{"compound": "CeNi2Sn2", "space_group": "P4/nmm", "method": "r2SCAN", "ρ_calc [g/cm³]": 8.27}
{"compound": "CoTe (cobalt monotelluride)", "space_group": "P4/nmm", "method": "r2SCAN+rVV10", "elastic constant C11 [GPa]": 81.6, "elastic constant C12 [GPa]": 9.1, "elastic constant C13 [GPa]": 14.9, "elastic constant C33 [GPa]": 45.5, "elastic constant C44 [GPa]": 18.2, "elastic constant C66 [GPa]": 30.7}